Calculations on PdSi7O16 (P1, No. 1) (middle pair) with PBEsol yield a net μ_spin per cell of 2 μB and a maximum spin magnetic moment on a single atom of 0.685 μB.